Computed values

At the r2SCAN+rVV10 level, BiSn4Te5 (I4/m) shows an interband part of Im ε(ω) at a photon energy of 0.5 eV of 59, an interband part of Im ε(ω) at a photon energy of 0.75 eV of 33, an interband part of Im ε(ω) at a photon energy of 1 eV of 38, an interband part of Im ε(ω) at a photon energy of 1.25 eV of 44, an interband part of Im ε(ω) at a photon energy of 1.5 eV of 74 and an interband part of Im ε(ω) at a photon energy of 2 eV of 33.

At the r²SCAN level, La5PdIn2 (Pbam) shows an interband part of Im ε(ω) at a photon energy of 3 eV of 8.3 and an interband part of Im ε(ω) at a photon energy of 5 eV of 6.1.

At the r²SCAN level, ScPdSn (P-62c) shows an interband part of Im ε(ω) at a photon energy of 0.5 eV of 21, an interband part of Im ε(ω) at a photon energy of 0.75 eV of 18, an interband part of Im ε(ω) at a photon energy of 1 eV of 35, an interband part of Im ε(ω) at a photon energy of 1.25 eV of 29, an interband part of Im ε(ω) at a photon energy of 1.5 eV of 26 and an interband part of Im ε(ω) at a photon energy of 2 eV of 24.

At the r²SCAN level, Y3RhPt2In2Ge (Amm2) shows an interband part of Im ε(ω) at a photon energy of 3 eV of 15 and an interband part of Im ε(ω) at a photon energy of 5 eV of 8.4.

According to r²SCAN, Ru2Ga (I4/mmm) has an interband part of Im ε(ω) at a photon energy of 3 eV of 37 and an interband part of Im ε(ω) at a photon energy of 5 eV of 8.8.

According to r²SCAN, Pd8Ga2Sn (Immm) has an interband part of Im ε(ω) at a photon energy of 3 eV of 8.8 and an interband part of Im ε(ω) at a photon energy of 5 eV of 5.5.

At the r²SCAN level, Ti4AlC2Sb (P-6m2) shows an interband part of Im ε(ω) at a photon energy of 3 eV of 13 and an interband part of Im ε(ω) at a photon energy of 5 eV of 11.

At the r²SCAN level, Hf2Ni3CuIn2 (P3m1) shows an interband part of Im ε(ω) at a photon energy of 3 eV of 16 and an interband part of Im ε(ω) at a photon energy of 5 eV of 10.

According to r²SCAN, LaNi2Al9 (I4_1/amd) has an interband part of Im ε(ω) at a photon energy of 0.5 eV of 132, an interband part of Im ε(ω) at a photon energy of 0.75 eV of 82, an interband part of Im ε(ω) at a photon energy of 1 eV of 58, an interband part of Im ε(ω) at a photon energy of 1.25 eV of 49, an interband part of Im ε(ω) at a photon energy of 1.5 eV of 34 and an interband part of Im ε(ω) at a photon energy of 2 eV of 28.

At the r²SCAN level, LaNi2Ga2 (Fddd) shows an interband part of Im ε(ω) at a photon energy of 3 eV of 10 and an interband part of Im ε(ω) at a photon energy of 5 eV of 8.1.

At the r²SCAN level, LaCu4Ag (F-43m) shows an interband part of Im ε(ω) at a photon energy of 3 eV of 13 and an interband part of Im ε(ω) at a photon energy of 5 eV of 7.7.

According to r²SCAN, BaLaPt8B2 (P6/mmm) has an interband part of Im ε(ω) at a photon energy of 0.5 eV of 41, an interband part of Im ε(ω) at a photon energy of 0.75 eV of 30, an interband part of Im ε(ω) at a photon energy of 1 eV of 35, an interband part of Im ε(ω) at a photon energy of 1.25 eV of 37, an interband part of Im ε(ω) at a photon energy of 1.5 eV of 32 and an interband part of Im ε(ω) at a photon energy of 2 eV of 23.

According to r²SCAN, BaPtIn2Ge (I4mm) has an interband part of Im ε(ω) at a photon energy of 0.5 eV of 39, an interband part of Im ε(ω) at a photon energy of 0.75 eV of 19, an interband part of Im ε(ω) at a photon energy of 1 eV of 17, an interband part of Im ε(ω) at a photon energy of 1.25 eV of 15, an interband part of Im ε(ω) at a photon energy of 1.5 eV of 17 and an interband part of Im ε(ω) at a photon energy of 2 eV of 21.

According to r²SCAN, Nb2MoIr (P4/mmm) has an interband part of Im ε(ω) at a photon energy of 3 eV of 21 and an interband part of Im ε(ω) at a photon energy of 5 eV of 17.

At the r²SCAN level, La2PdSn3 (Pmm2) shows an interband part of Im ε(ω) at a photon energy of 0.5 eV of 37, an interband part of Im ε(ω) at a photon energy of 0.75 eV of 35, an interband part of Im ε(ω) at a photon energy of 1 eV of 28, an interband part of Im ε(ω) at a photon energy of 1.25 eV of 33, an interband part of Im ε(ω) at a photon energy of 1.5 eV of 25 and an interband part of Im ε(ω) at a photon energy of 2 eV of 19.

According to r²SCAN, MgCo2Al3 (P4/mmm) has an interband part of Im ε(ω) at a photon energy of 0.5 eV of 47, an interband part of Im ε(ω) at a photon energy of 0.75 eV of 26, an interband part of Im ε(ω) at a photon energy of 1 eV of 20, an interband part of Im ε(ω) at a photon energy of 1.25 eV of 25, an interband part of Im ε(ω) at a photon energy of 1.5 eV of 24 and an interband part of Im ε(ω) at a photon energy of 2 eV of 22.

At the r²SCAN level, Ti5InAl4 (P4/mmm) shows an interband part of Im ε(ω) at a photon energy of 3 eV of 12 and an interband part of Im ε(ω) at a photon energy of 5 eV of 11.

At the r²SCAN level, Pd2Pt3Au (C2/m) shows an interband part of Im ε(ω) at a photon energy of 0.5 eV of 128, an interband part of Im ε(ω) at a photon energy of 0.75 eV of 73, an interband part of Im ε(ω) at a photon energy of 1 eV of 51, an interband part of Im ε(ω) at a photon energy of 1.25 eV of 37, an interband part of Im ε(ω) at a photon energy of 1.5 eV of 28 and an interband part of Im ε(ω) at a photon energy of 2 eV of 18.

At the r²SCAN level, Mg3Ir (Pnma) shows an interband part of Im ε(ω) at a photon energy of 0.5 eV of 63, an interband part of Im ε(ω) at a photon energy of 0.75 eV of 34, an interband part of Im ε(ω) at a photon energy of 1 eV of 29, an interband part of Im ε(ω) at a photon energy of 1.25 eV of 25, an interband part of Im ε(ω) at a photon energy of 1.5 eV of 24 and an interband part of Im ε(ω) at a photon energy of 2 eV of 18.

According to r²SCAN, Sc2CuAg (Fm-3m) has an interband part of Im ε(ω) at a photon energy of 0.5 eV of 82, an interband part of Im ε(ω) at a photon energy of 0.75 eV of 20, an interband part of Im ε(ω) at a photon energy of 1 eV of 7.7, an interband part of Im ε(ω) at a photon energy of 1.25 eV of 6.9, an interband part of Im ε(ω) at a photon energy of 1.5 eV of 6.6 and an interband part of Im ε(ω) at a photon energy of 2 eV of 5.9.

According to r²SCAN, PdAu8In2 (C2/m) has an interband part of Im ε(ω) at a photon energy of 0.5 eV of 82, an interband part of Im ε(ω) at a photon energy of 0.75 eV of 50, an interband part of Im ε(ω) at a photon energy of 1 eV of 22, an interband part of Im ε(ω) at a photon energy of 1.25 eV of 14, an interband part of Im ε(ω) at a photon energy of 1.5 eV of 12 and an interband part of Im ε(ω) at a photon energy of 2 eV of 11.

According to r²SCAN, SrNi3As2 (C2/m) has an interband part of Im ε(ω) at a photon energy of 3 eV of 7.4 and an interband part of Im ε(ω) at a photon energy of 5 eV of 6.4.

At the r²SCAN level, Co2RhPd (P4/mmm) shows an interband part of Im ε(ω) at a photon energy of 0.5 eV of 60, an interband part of Im ε(ω) at a photon energy of 0.75 eV of 56, an interband part of Im ε(ω) at a photon energy of 1 eV of 50, an interband part of Im ε(ω) at a photon energy of 1.25 eV of 42, an interband part of Im ε(ω) at a photon energy of 1.5 eV of 37 and an interband part of Im ε(ω) at a photon energy of 2 eV of 25.

According to r²SCAN, Y2Au2Sn (P4_2/mnm) has an interband part of Im ε(ω) at a photon energy of 0.5 eV of 56, an interband part of Im ε(ω) at a photon energy of 0.75 eV of 51, an interband part of Im ε(ω) at a photon energy of 1 eV of 40, an interband part of Im ε(ω) at a photon energy of 1.25 eV of 33, an interband part of Im ε(ω) at a photon energy of 1.5 eV of 26 and an interband part of Im ε(ω) at a photon energy of 2 eV of 24.